We ran ωB97M-V//ωB97X-D3(BJ) on gaseous Ru(Me-amd)2 (name: bis(N,N'-dimethylacetamidinato)ruthenium) (remark: more diffuse functions might bind the anion more) and found that its Ru 4d share of the extra electron's orbital in the relaxed anion is 88 %, its C 2p share of the extra electron's orbital in the relaxed anion is 10 % and its root-mean-square radius of the extra electron's orbital in the relaxed anion is 1.5 Å.
When the A step (close-packed, with a square microfacet) on the (111) surface of Rh (Fm-3m) (unreconstructed, one layer high, from the vicinal (223) surface with terraces 10.8 Å wide) is calculated with PBEsol, the lowering of the step energy by relaxation (per period) is 68 meV, the number of missing neighbours per period (within 3.20 Å, beyond the terraces') is 2, the step period is 2.67 Å and the step height is 2.18 Å.
When the 90° Shockley partial dislocation in GaAs (#216) (Burgers vector 1/6⟨112⟩, line along ⟨110⟩, glide plane (111), core structure: glide set, with the single-period reconstruction, dipole array with cores 20 Å apart) is calculated with HSE06 on r²SCAN geometries (remark: the same calculation in r2SCAN missed its lab check; the cell has little or no gap, so it may not be converged), the core energy above that of the lowest structure in r2SCAN (mean of the As and Ga cores) is 0.061 eV/Å.
When a free-standing (111) film of 8 cation layers cut from monoclinic (P21/c) Hf0.5Zr0.5O2 (Hf and Zr in alternate planes, in-plane lattice relaxed, with areas as cut, bare) is calculated with r²SCAN+rVV10 (remark: not checked against measurements), the mean bond length in cation layer 7 (counted from the face with the higher vacuum level) is 2.125 Å and the mean bond length in cation layer 8 (counted from the face with the higher vacuum level) is 2.105 Å.